Formula & Symmetry & Case & Functional & Remark & Result \\
\hline
Zr₂WAl & #123 & - & DFT-PBEsol & - & density of states within about 0.2 eV of the Fermi energy 0.573 states/eV per atom; average electron speed at the Fermi level 4.365 10⁵ m/s; Hill-averaged shear modulus GH 60.37 GPa; isotropic Young's modulus in the Voigt–Reuss–Hill (VRH) scheme 157.9 GPa; elastic stiffness coefficient c11 214.8 GPa; elastic stiffness coefficient c12 111.1 GPa \\
Ca2PdAu3In2 & P3m1 & +2% biaxial strain in the (0001) plane, other dimensions held & DFT-PBEsol & - & density of states within about 0.2 eV of the Fermi energy 0.476 states/eV per atom; E(ε) − E(0) 10.38 meV/atom; average in-plane stress (tensile positive) 3.706 GPa \\
TiMo₂Al₂ & #127 & -2.4% biaxial strain in the (110) plane & DFT-HSE06 & - & density of states within about 0.2 eV of the Fermi energy 0.173 states/eV per atom; E(ε) − E(0) 23.34 meV/atom; average in-plane stress (tensile positive) -10.51 GPa \\
NbPt₅Zn₂ & #139 & -3% biaxial strain in the (001) plane, other dimensions held & DFT-PBEsol & - & density of states within about 0.2 eV of the Fermi energy 0.384 states/eV per atom; E(ε) − E(0) 48.30 meV/atom; average in-plane stress (tensile positive) -18.89 GPa \\
Ti₄Ru₃Al & #47 & - & DFT (LDA) & - & density of states within about 0.2 eV of the Fermi energy 0.504 states/eV per atom \\
Ti₆PdSe₂ & #189 & on the lattice of Zr6PdSe2 & N12 & - & density of states within about 0.2 eV of the Fermi energy 0.912 states/eV per atom \\
WAl₄ & #87 & - & revTPSS & - & density of states within about 0.2 eV of the Fermi energy 0.503 states/eV per atom \\
Ta3W2 & C2/m & - & DFT-HSE06 & - & density of states within about 0.2 eV of the Fermi energy 0.703 states/eV per atom \\
Hf2MoMn3 & R-3m & - & r2SCAN+SOC & doubtful & density of states within about 0.2 eV of the Fermi energy 0.594 states/eV per atom; highest spin magnetic moment among all atomic sites 2.204 μ_B; magnitude of the largest atomic orbital magnetic moment 0.039 μ_B \\
AgInSe2 & R-3m & - & DFT-PBEsol & - & density of states within about 0.2 eV of the Fermi energy 0.375 states/eV per atom; average electron speed at the Fermi level 4.684 10⁵ m/s \\
TiMo₂TaSi₄ & #25 & -2.4% biaxial strain in the (100) plane & vdW-DF3-opt1 & doubtful & density of states within about 0.2 eV of the Fermi energy 0.473 states/eV per atom \\
MnTaSe₃ & #11 & - & r2SCAN+rVV10 & doubtful: it relaxed to a cell whose proportions differ from the given one's by over 8% & density of states within about 0.2 eV of the Fermi energy 0.489 states/eV per atom; highest spin magnetic moment among all atomic sites 4.187 μ_B \\